First-principles data

The O–vacancy complex (O_N–v_Al) in AlN (charge 0, spin 1, about Cs symmetry, nucleus: Al with 4 N at 1.83 to 1.92 Å, 4.54 Å from the atom with the most spin) was studied in PBEsol on HSE06 geometries (remark: the isotropic part lacks core polarization), where its isotropic ²⁷Al hyperfine coupling a equals -5.81 MHz and its axial ²⁷Al hyperfine coupling b (A∥ = a + 2b) equals 0.57 MHz.
Within rev-vdW-DF2, subsurface interstitial C under the Al-terminated θ-CuAl2(001) surface (1.4 C atoms/nm², most stable site up to 2.15 Å deep) (remark: this method missed its lab check on pure metals) is found to have an absorption energy (C taken from gaseous CH4 minus 2 H2, negative if exothermic) of 2.54 eV and an energy relative to C on the surface of 0.46 eV.
the aqueous oxidation of the Si-H bond of Si(OSiH3)3-H (a cluster model of silicon's native oxide) by H2O2 with H3O⁺ (+3 explicit H2O, [preassociated etchant] = 1 M, stepwise oxidation) was studied in ωB97M-V/C-PCM//B3LYP-D4 (remark: this method missed its lab check), where its Gibbs energy barrier at 25 °C (largest rise from the reactants or any minimum reached first) equals 123.8 kJ/mol and its log10 of the Eyring rate per bond in s⁻¹ (25 °C, 1 mol/L of preassociated etchant) equals -8.9.
Within RPBE, an ordered alloy with B substituting for 1 of 16 Si atoms in Si (No. 227) (F-43m Si15B cell, zero net charge, [111] tensile loading, transverse and shear stresses relaxed) is found to have a true tensile stress (at 1% tensile strain) of 1.51 GPa, a true tensile stress (at 2.5% tensile strain) of 3.75 GPa, a true tensile stress (at 5% tensile strain) of 7.50 GPa, a true tensile stress (at 7.5% tensile strain) of 11.0 GPa, a true tensile stress (at 10% tensile strain) of 14.2 GPa and a true tensile stress (at 12.5% tensile strain) of 16.7 GPa.
Within rev-vdW-DF2, C6* chain cleavage to CCCCC* and C* on Mo(321) (chain-C6: a chain of bare carbon atoms) (remark: this method missed its lab check) is found to have an activation barrier from the adsorbed reactant of 1.11 eV.
Within HSE06 on r²SCAN+rVV10 geometries, vacancy-compensated Zn-substituted B1-Al0.75Sc0.25N (dopant cation fraction 18.8%, 6.25% of N sites empty) (cell and ions relaxed to zero stress, single Al27Sc12Zn9N45 SQS cell) (remark: not checked against measurements) is found to have a highest filled level relative to the wurtzite phase's (aligned at the anions) of 0.87 eV and a lowest empty level relative to the wurtzite phase's (aligned at the anions) of 0.63 eV.
Within PBE0-D3(BJ)//ωB97X-D3(BJ), the gas-phase dissociative electron attachment e⁻ + Ta(CH2Ph)Cl4 → TaCl4 + CH2Ph⁻ (remark: not checked against measurements) is found to have a thermochemical threshold energy at 0 K of 1.17 eV.
Within ωB97M-V/SMD//B3LYP-D4, the solution-phase reaction H2SO4 + SiF2(OH)(OSiH3) → SiF2(OH)(OS(O)2(OH)) + SiH3(OH) (solvent: water) (undissociated species, c = 1 mol/L, pure H2O as implicit solvent only) (remark: checked against only a few measurements) is found to have a Gibbs energy of reaction at 25 °C of 39.0 kJ/mol and an electronic energy of reaction of 38.7 kJ/mol.
the reaction IrCp(CO)2(g) + 1/2 chd(g) → Ir(s) + 1/2 C6H6(g) + CpH(g) + 2 CO(g) (chd: 1,3-cyclohexadiene) was studied in rev-vdW-DF2 (remark: this method missed its lab check, putting depositions too far uphill), where its electronic reaction energy equals 1.07 eV, its reaction free energy with each gas at 1 bar (200 °C) equals -0.42 eV, its reaction free energy with each gas at 1 bar (300 °C) equals -0.70 eV and its reaction free energy with each gas at 1 bar (400 °C) equals -0.98 eV.
the reaction CH2C(CH)C(CH2)CH2* → CH2C(CH2)C(CH)CH* + H* on Ru/Si-terminated CsCl-type RuSi(110) was studied in optB88-vdW//rev-vdW-DF2 (remark: the same calculation in rev-vdW-DF2 missed its lab check), where its activation barrier from the adsorbed reactant equals 0.73 eV.
Within B2GP-PLYP-D3(BJ)//ωB97X-D3(BJ), gaseous n-C3F7 (name: heptafluoropropyl radical) (remark: not checked against measurements) is found to have a vertical ionization energy of 10.44 eV, a vertical electron affinity of 0.90 eV and an anion vertical detachment energy of 2.95 eV.
Within harmonic transition-state theory on r²SCAN+rVV10//rev-vdW-DF2, (CH3)2NNH2* dissociation into N(CH3)2* and NH2* on the N/Ti-terminated TiN(100) surface (remark: the same calculation in rev-vdW-DF2 missed its lab check on barriers) is found to have a log10 of the forward rate constant in s⁻¹ (200 °C) of 9.1, a log10 of the forward rate constant in s⁻¹ (300 °C) of 9.8, a log10 of the forward rate constant in s⁻¹ (400 °C) of 10.3, a log10 of the backward rate constant in s⁻¹ (300 °C, per site at unit coverages) of -7.4 and a log10 of the reaction probability per collision from the gas (300 °C) of 0.0.
An In atom (bonded to 6 O; 3.21 Å from the defect) at interstitial H (charge -1; as a hydroxyl; nearest metals Ga at 2.2 Å, Zn at 2.4 Å, Ga at 2.4 Å, In at 2.9 Å and Ga at 3.0 Å) in a-InGaZnO4 was studied in r²SCAN (remark: such values missed their lab check, which had only other elements; a learned potential made the glass; metals trap two of the electrons, and in HSE06 such forms are almost never as stable as charge +1; includes a lasting rearrangement of the glass), where its quadrupole coupling C_Q of ¹¹⁵In equals 171 MHz and its field-gradient asymmetry η equals 0.35.
Within scalar-relativistic r²SCAN, a two-atom system of uncharged H and He in free space (screened-to-unscreened ratio of the internuclear potential, for the lowest state found) (remark: not checked against measurements) is found to have a screening function (1.2 Å apart) of 0.0423, a screening function (1.3 Å apart) of 0.0340, a screening function (1.4 Å apart) of 0.0271, a screening function (1.5 Å apart) of 0.0214, a screening function (1.6 Å apart) of 0.0167 and a screening function (1.8 Å apart) of 0.00990.
the intermediate in the aqueous cleavage of the Si-Si bond of SiH2(OH)-SiH3 (a cluster model of silicon) by water (3 further explicit waters, in pure water, direct path with no adduct; at this point: with the bond broken and a new group on the center) was studied in ωB97M-V/SMD//B3LYP-D4, where its intrinsic atomic orbital charge on the central Si equals 1.37 e and its intrinsic atomic orbital charge on the leaving Si equals -0.19 e.
the gas-phase dissociative ionization e⁻ + CF3CF=CH2 → CF3CCH2⁺ + F + 2 e⁻ (parent molecule: 2,3,3,3-tetrafluoropropene) was studied in CCSD(T)//ωB97X-D3(BJ), where its thermochemical threshold energy at 0 K equals 14.56 eV.